Simulation summary

According to r²SCAN, LaCu$_{3}$Al$_{2}$ (Cmmm, orthorhombic) has a magnetic moment of 0.00 μB/atom.
According to r²SCAN+rVV10, Cs2Zr3O7 (P-1) has a magnetic moment of 0.00 μB/atom.
According to r²SCAN, GaAl(PO4)2 (C2) has a magnetic moment of 0.00 μB/atom.
According to r²SCAN, Cs$_{2}$TlAs$_{5}$S$_{9}$ (P1, triclinic) has a magnetic moment of 0.00 μB/atom.
According to r²SCAN+D4, Si$_{6}$IBr$_{2}$ (C2/m, monoclinic) has a magnetic moment of 0.00 μB/atom.
At the rev-vdW-DF2 level, BaCdInH (P4/nmm, tetragonal) shows a magnetic moment of 0.00 μB/atom.
At the r²SCAN level, BiO$_{2}$ (C2/c, monoclinic) shows a magnetic moment of 0.00 μB/atom.
At the r²SCAN+rVV10 level, Tc$_{4}$O$_{11}$F$_{6}$ (P$\bar{1}$, triclinic) shows a magnetic moment of 0.00 μB/atom.
According to r²SCAN+rVV10, TiSnO3 (P-31m) has a magnetic moment of 0.00 μB/atom.
According to r²SCAN, AgPaO$_{3}$ (R$\bar{3}$c, rhombohedral) has a magnetic moment of 0.00 μB/atom.
According to r²SCAN, BaSi(BO3)2 (R-3) has a magnetic moment of 0.00 μB/atom.
At the r²SCAN+rVV10 level, YAuO2 (R-3m) shows a magnetic moment of 0.00 μB/atom.
At the r²SCAN+D4 level, ZrPtGe (Pnma, orthorhombic) shows a magnetic moment of 0.00 μB/atom.
According to r²SCAN, YbRh$_{6}$P$_{4}$ (P$\bar{6}$m2, hexagonal) (remark: the magnetic order is undecided) has a magnetic moment of 0.02 μB/atom.
According to PBEsol, Sc$_{3}$Rh$_{3}$SiP$_{2}$ (P$\bar{6}$2m, hexagonal) has a magnetic moment of 0.00 μB/atom.
At the r²SCAN level, La$_{2}$NBr$_{2}$Cl (Ibam, orthorhombic) shows a magnetic moment of 0.00 μB/atom.
According to r²SCAN, SrYNi$_{2}$P$_{2}$ (P6$_{3}$/mmc, hexagonal) has a magnetic moment of 0.00 μB/atom.
According to r²SCAN+rVV10, SrAg$_{2}$Se$_{2}$ (P$\bar{3}$m1, trigonal) has a magnetic moment of 0.00 μB/atom.
At the r²SCAN level, SrHCl (P4/nmm, tetragonal) shows a magnetic moment of 0.00 μB/atom.
According to r²SCAN, Na$_{2}$HgSnS$_{4}$ (I$\bar{4}$2m, tetragonal) has a magnetic moment of 0.00 μB/atom.
At the r²SCAN+rVV10 level, SrPd$_{2}$As$_{2}$ (P4/mmm, tetragonal) shows a magnetic moment of 0.00 μB/atom.
According to r²SCAN+rVV10, K3PdF5 (Pnma) has a magnetic moment of 0.00 μB/atom.
At the r²SCAN level, SmCu2Ge2 (No. 139) (remark: 4f moments left out) shows a magnetic moment of 0.00 μB/atom.
At the vdW-DF3-opt2 level, TiP2O6F2 (P-3m1) shows a magnetic moment of 0.00 μB/atom.
According to r²SCAN, Ac$_{3}$InO$_{6}$ (R$\bar{3}$, rhombohedral) has a magnetic moment of 0.00 μB/atom.
At the r²SCAN+D4 level, BiPtI (P4/nmm, tetragonal) shows a magnetic moment of 0.00 μB/atom.
At the r²SCAN+rVV10 level, BaBr$_{2}$F (C2/c, monoclinic) shows a magnetic moment of 0.00 μB/atom.
According to r²SCAN, Mo$_{2}$Si$_{3}$As (P4mm, tetragonal) has a magnetic moment of 0.00 μB/atom.
At the r²SCAN level, TbZrSb (I4/mmm, tetragonal) (remark: 4f moments left out; the magnetic order is undecided) shows a magnetic moment of 0.06 μB/atom.
According to r²SCAN, Sr4Ti5P2O9 (P4/mmm) has a magnetic moment of 0.00 μB/atom.
According to r²SCAN, CoNi3P12 (R-3) has a magnetic moment of 0.00 μB/atom.
At the r²SCAN+rVV10 level, CsLiO (Cmce, orthorhombic) shows a magnetic moment of 0.00 μB/atom.